Computed values

## MnNiPdO6 in P312
r²SCAN+rVV10 results
directional harmonic mean hole mass ⟨1/m<sub>h</sub>*⟩⁻¹: 2.988 m_0
max. Γ phonon freq. (computed cell): 622.7 cm^-1
highest spin magnetic moment among all atomic sites: 2.658 μ_B
E<sub>mix</sub> (ref. MnPd<sub>2</sub>O<sub>6</sub> and MnNi<sub>2</sub>O<sub>6</sub>, both P-31m): 7.920 meV/atom

## Mg<sub>2</sub>KCsSb<sub>2</sub> in P4mm
DFT (LDA) results
directional harmonic mean hole mass ⟨1/m<sub>h</sub>*⟩⁻¹: 0.453 m_0

## AlNO4 in P21
PBEsol+D3(BJ) results
directional harmonic mean hole mass ⟨1/m<sub>h</sub>*⟩⁻¹: 3.564 m_0

## Sn<sub>2</sub>Ge<sub>2</sub>Te<sub>5</sub>Se<sub>3</sub> in P1
DFT-r2SCAN results
remark: doubtful: it relaxed to a cell whose proportions differ from the given one's by over 8%
directional harmonic mean hole mass ⟨1/m<sub>h</sub>*⟩⁻¹: 0.306 m_0
arithmetic mean of the Voigt and Reuss shear moduli: 8.63 GPa
modulus of elasticity (Hill average): 22.57 GPa
max. Γ phonon freq. (computed cell): 278.8 cm^-1
E<sub>mix</sub> (ref. SnGeSe<sub>4</sub> and SnGeTe<sub>4</sub>, both P-42c): 6.217 meV/atom
ν<sub>H</sub>: 0.307

## LuZrSbO6 in P312
DFT (LDA) results
remark: doubtful
directional harmonic mean hole mass ⟨1/m<sub>h</sub>*⟩⁻¹: 2.156 m_0

## PbH<sub>2</sub>CdO<sub>2</sub>Cl<sub>2</sub> in P3m1
rev-vdW-DF2 results
directional harmonic mean hole mass ⟨1/m<sub>h</sub>*⟩⁻¹: 1.582 m_0

## V<sub>3</sub>NbO<sub>10</sub> in P1
HLE16 results
remark: doubtful
directional harmonic mean hole mass ⟨1/m<sub>h</sub>*⟩⁻¹: 7.549 m_0

## GaTlFr<sub>2</sub>Cl<sub>6</sub> in Fm-3m
AK13 results
directional harmonic mean hole mass ⟨1/m<sub>h</sub>*⟩⁻¹: 0.887 m_0

## Ca<sub>2</sub>GeSe<sub>4</sub> in Ama2
DFT-r2SCAN results
directional harmonic mean hole mass ⟨1/m<sub>h</sub>*⟩⁻¹: 1.207 m_0

## ThCaRb<sub>2</sub>Se<sub>4</sub> in P2/m
TASK results
directional harmonic mean hole mass ⟨1/m<sub>h</sub>*⟩⁻¹: 1.332 m_0

## KTl2AlF6 in Fm-3m
DFT-PBEsol results
directional harmonic mean hole mass ⟨1/m<sub>h</sub>*⟩⁻¹: 1.114 m_0

## PNO<sub>2</sub>Cl<sub>6</sub> in C2/m
optB88-vdW results
remark: doubtful
directional harmonic mean hole mass ⟨1/m<sub>h</sub>*⟩⁻¹: 2.228 m_0

## ZnCN<sub>2</sub> in R-3m
DFT-PBEsol results
remark: doubtful
directional harmonic mean hole mass ⟨1/m<sub>h</sub>*⟩⁻¹: 0.873 m_0

## half-Heusler SnIrNb
TASK results
remark: doubtful
directional harmonic mean hole mass ⟨1/m<sub>h</sub>*⟩⁻¹: 0.669 m_0

## Pb3Hf2ZrO9 in P3m1
DFT-r2SCAN results
directional harmonic mean hole mass ⟨1/m<sub>h</sub>*⟩⁻¹: 0.905 m_0

## CsMgAuSe2 in Cmme
r²SCAN+SOC results
remark: doubtful
directional harmonic mean hole mass ⟨1/m<sub>h</sub>*⟩⁻¹: 0.598 m_0

## SnPb<sub>3</sub>Se<sub>2</sub>S<sub>2</sub> in C2/m
BEEF-vdW results
remark: doubtful
directional harmonic mean hole mass ⟨1/m<sub>h</sub>*⟩⁻¹: 0.140 m_0

## Zn<sub>2</sub>Hg<sub>2</sub>PbSe<sub>5</sub> in I-4m2
DFT-r2SCAN results
directional harmonic mean hole mass ⟨1/m<sub>h</sub>*⟩⁻¹: 0.845 m_0

## Zn<sub>3</sub>CdO<sub>4</sub> in R3m
mBJ results
directional harmonic mean hole mass ⟨1/m<sub>h</sub>*⟩⁻¹: 1.058 m_0

## IrNaS<sub>2</sub> in R3m
MVS results
directional harmonic mean hole mass ⟨1/m<sub>h</sub>*⟩⁻¹: 1.183 m_0

## Ga<sub>4</sub>In<sub>2</sub>NP<sub>4</sub>As in P1
r²SCAN+D3(BJ)+SOC results
directional harmonic mean hole mass ⟨1/m<sub>h</sub>*⟩⁻¹: 0.231 m_0
E<sub>mix</sub> (ref. In<sub>6</sub>NP<sub>4</sub>As and Ga<sub>6</sub>NP<sub>4</sub>As, both R3): -7.168 meV/atom

## In<sub>3</sub>AlBa<sub>2</sub>Se<sub>4</sub>Te<sub>4</sub> in Pm
DFT-r2SCAN results
directional harmonic mean hole mass ⟨1/m<sub>h</sub>*⟩⁻¹: 0.750 m_0
max. Γ phonon freq. (computed cell): 341.4 cm^-1
E<sub>mix</sub> (ref. BaAl<sub>2</sub>Se<sub>2</sub>Te<sub>2</sub> and BaIn<sub>2</sub>Se<sub>2</sub>Te<sub>2</sub>, both Cccm): 5.098 meV/atom

## Cs2NaInBr4 in P2/m
rSCAN results
directional harmonic mean hole mass ⟨1/m<sub>h</sub>*⟩⁻¹: 1.119 m_0

## Al<sub>5</sub>PAs<sub>4</sub> in I-4m2
MS1 results
directional harmonic mean hole mass ⟨1/m<sub>h</sub>*⟩⁻¹: 0.299 m_0